Calculated properties

Within r2SCAN+rVV10, NiAs-type magnesium polonide is found to have a r2SCAN phonon thermal conductivity in the a direction at 300 K from Boltzmann transport theory of 1.83 W/mK, a component of the lattice thermal conductivity tensor along b at 300 K (DFT-r2SCAN, BTE) of 1.83 W/mK, a c-axis lattice thermal conductivity at 300 K from the Boltzmann transport equation with r2SCAN of 2.86 W/mK, a Λ at κ_cum/κL = 0.5 (r2SCAN phonon BTE, 300 K) of 13.4 nm, an isotope-pure κph at T = 300 K, averaged over directions (BTE, r2SCAN) of 2.18 W/mK and a Γ_4ph/Γ_total of heat-carrying phonons at 300 K (r2SCAN, BTE) of 14.3 %.
Within r2SCAN+rVV10, ZnGa₂SnP₄ (Pc) is found to have a r2SCAN phonon thermal conductivity in the a direction at 300 K from Boltzmann transport theory of 50.86 W/mK, a component of the lattice thermal conductivity tensor along b at 300 K (DFT-r2SCAN, BTE) of 46.08 W/mK, a c-axis lattice thermal conductivity at 300 K from the Boltzmann transport equation with r2SCAN of 46.67 W/mK, a Λ at κ_cum/κL = 0.5 (r2SCAN phonon BTE, 300 K) of 631.0 nm, an isotope-pure κph at T = 300 K, averaged over directions (BTE, r2SCAN) of 53.58 W/mK and a Γ_4ph/Γ_total of heat-carrying phonons at 300 K (r2SCAN, BTE) of 14.8 %.
stannite copper cadmium germanium selenide was studied in r2SCAN, where its r2SCAN phonon thermal conductivity in the a direction at 300 K from Boltzmann transport theory equals 4.31 W/mK, its component of the lattice thermal conductivity tensor along b at 300 K (DFT-r2SCAN, BTE) equals 4.31 W/mK, its c-axis lattice thermal conductivity at 300 K from the Boltzmann transport equation with r2SCAN equals 3.85 W/mK, its Λ at κ_cum/κL = 0.5 (r2SCAN phonon BTE, 300 K) equals 129.9 nm, its isotope-pure κph at T = 300 K, averaged over directions (BTE, r2SCAN) equals 4.19 W/mK and its Γ_4ph/Γ_total of heat-carrying phonons at 300 K (r2SCAN, BTE) equals 17.9 %.
CaAlSiO₄F (C2/c) was studied in r2SCAN, where its r2SCAN phonon thermal conductivity in the a direction at 300 K from Boltzmann transport theory equals 8.05 W/mK, its component of the lattice thermal conductivity tensor along b at 300 K (DFT-r2SCAN, BTE) equals 7.07 W/mK, its c-axis lattice thermal conductivity at 300 K from the Boltzmann transport equation with r2SCAN equals 5.86 W/mK, its Λ at κ_cum/κL = 0.5 (r2SCAN phonon BTE, 300 K) equals 17.0 nm, its isotope-pure κph at T = 300 K, averaged over directions (BTE, r2SCAN) equals 7.41 W/mK and its Γ_4ph/Γ_total of heat-carrying phonons at 300 K (r2SCAN, BTE) equals 8.9 %.
Ba₃CeSe₇ (Imm2) was studied in r2SCAN+rVV10, where its r2SCAN phonon thermal conductivity in the a direction at 300 K from Boltzmann transport theory equals 1.65 W/mK, its component of the lattice thermal conductivity tensor along b at 300 K (DFT-r2SCAN, BTE) equals 1.30 W/mK, its c-axis lattice thermal conductivity at 300 K from the Boltzmann transport equation with r2SCAN equals 1.13 W/mK, its Λ at κ_cum/κL = 0.5 (r2SCAN phonon BTE, 300 K) equals 20.8 nm, its isotope-pure κph at T = 300 K, averaged over directions (BTE, r2SCAN) equals 1.37 W/mK and its Γ_4ph/Γ_total of heat-carrying phonons at 300 K (r2SCAN, BTE) equals 7.7 %.
Within r2SCAN, MgPtO3 (C2/m) is found to have a r2SCAN phonon thermal conductivity in the a direction at 300 K from Boltzmann transport theory of 28.40 W/mK, a component of the lattice thermal conductivity tensor along b at 300 K (DFT-r2SCAN, BTE) of 27.22 W/mK, a c-axis lattice thermal conductivity at 300 K from the Boltzmann transport equation with r2SCAN of 17.62 W/mK, a Λ at κ_cum/κL = 0.5 (r2SCAN phonon BTE, 300 K) of 88.3 nm, an isotope-pure κph at T = 300 K, averaged over directions (BTE, r2SCAN) of 24.84 W/mK and a Γ_4ph/Γ_total of heat-carrying phonons at 300 K (r2SCAN, BTE) of 4.0 %.
Within r2SCAN, HfZrO4 (P21) is found to have a r2SCAN phonon thermal conductivity in the a direction at 300 K from Boltzmann transport theory of 8.54 W/mK, a component of the lattice thermal conductivity tensor along b at 300 K (DFT-r2SCAN, BTE) of 10.10 W/mK, a c-axis lattice thermal conductivity at 300 K from the Boltzmann transport equation with r2SCAN of 7.81 W/mK, a Λ at κ_cum/κL = 0.5 (r2SCAN phonon BTE, 300 K) of 47.1 nm, an isotope-pure κph at T = 300 K, averaged over directions (BTE, r2SCAN) of 8.86 W/mK and a Γ_4ph/Γ_total of heat-carrying phonons at 300 K (r2SCAN, BTE) of 3.0 %.
defect chalcopyrite cadmium gallium telluride was studied in r2SCAN+rVV10, where its r2SCAN phonon thermal conductivity in the a direction at 300 K from Boltzmann transport theory equals 3.32 W/mK, its component of the lattice thermal conductivity tensor along b at 300 K (DFT-r2SCAN, BTE) equals 3.32 W/mK, its c-axis lattice thermal conductivity at 300 K from the Boltzmann transport equation with r2SCAN equals 3.84 W/mK, its Λ at κ_cum/κL = 0.5 (r2SCAN phonon BTE, 300 K) equals 76.8 nm, its isotope-pure κph at T = 300 K, averaged over directions (BTE, r2SCAN) equals 3.55 W/mK and its Γ_4ph/Γ_total of heat-carrying phonons at 300 K (r2SCAN, BTE) equals 10.1 %.
zinc metagermanate (Pnma) was studied in r2SCAN, where its r2SCAN phonon thermal conductivity in the a direction at 300 K from Boltzmann transport theory equals 6.90 W/mK, its component of the lattice thermal conductivity tensor along b at 300 K (DFT-r2SCAN, BTE) equals 7.04 W/mK, its c-axis lattice thermal conductivity at 300 K from the Boltzmann transport equation with r2SCAN equals 6.65 W/mK, its Λ at κ_cum/κL = 0.5 (r2SCAN phonon BTE, 300 K) equals 29.8 nm, its isotope-pure κph at T = 300 K, averaged over directions (BTE, r2SCAN) equals 6.99 W/mK and its Γ_4ph/Γ_total of heat-carrying phonons at 300 K (r2SCAN, BTE) equals 15.1 %.
ordered MgSe₀.₅S₀.₅ (R3̄m) was studied in r2SCAN, where its r2SCAN phonon thermal conductivity in the a direction at 300 K from Boltzmann transport theory equals 5.40 W/mK, its component of the lattice thermal conductivity tensor along b at 300 K (DFT-r2SCAN, BTE) equals 5.40 W/mK, its c-axis lattice thermal conductivity at 300 K from the Boltzmann transport equation with r2SCAN equals 5.33 W/mK, its Λ at κ_cum/κL = 0.5 (r2SCAN phonon BTE, 300 K) equals 14.2 nm, its isotope-pure κph at T = 300 K, averaged over directions (BTE, r2SCAN) equals 5.54 W/mK and its Γ_4ph/Γ_total of heat-carrying phonons at 300 K (r2SCAN, BTE) equals 11.8 %.
KBaBiUO7 (P21/m) was studied in r2SCAN, where its r2SCAN phonon thermal conductivity in the a direction at 300 K from Boltzmann transport theory equals 1.58 W/mK, its component of the lattice thermal conductivity tensor along b at 300 K (DFT-r2SCAN, BTE) equals 1.53 W/mK, its c-axis lattice thermal conductivity at 300 K from the Boltzmann transport equation with r2SCAN equals 1.35 W/mK, its Λ at κ_cum/κL = 0.5 (r2SCAN phonon BTE, 300 K) equals 4.3 nm, its isotope-pure κph at T = 300 K, averaged over directions (BTE, r2SCAN) equals 1.48 W/mK and its Γ_4ph/Γ_total of heat-carrying phonons at 300 K (r2SCAN, BTE) equals 14.8 %.
Within r2SCAN, Ba₆Sr₃Pb₃Cu₆Sn₆Sb₂S₃₂ (R3) is found to have a r2SCAN phonon thermal conductivity in the a direction at 300 K from Boltzmann transport theory of 0.36 W/mK, a component of the lattice thermal conductivity tensor along b at 300 K (DFT-r2SCAN, BTE) of 0.36 W/mK, a c-axis lattice thermal conductivity at 300 K from the Boltzmann transport equation with r2SCAN of 0.38 W/mK, a Λ at κ_cum/κL = 0.5 (r2SCAN phonon BTE, 300 K) of 17.8 nm, an isotope-pure κph at T = 300 K, averaged over directions (BTE, r2SCAN) of 0.37 W/mK and a Γ_4ph/Γ_total of heat-carrying phonons at 300 K (r2SCAN, BTE) of 15.8 %.